DFT results

## NaAs2S3 (#8)
r²SCAN+rVV10 results
calculated E_g^dir: 2.00 eV